Calculated properties

crystal & space group & case & method & remark & strain energy per atom [meV per atom] & average of the two in-plane principal stresses (tension taken as positive) [GPa] \\
\hline
TiNb & Cmmm & +3% equibiaxial strain in (010), other strain components zero & PET-MAD-S 1.6 (machine-learned potential) & doubtful: it relaxed to a cell whose proportions differ from the given one's by over 8% & 24.13 & 7.089 \\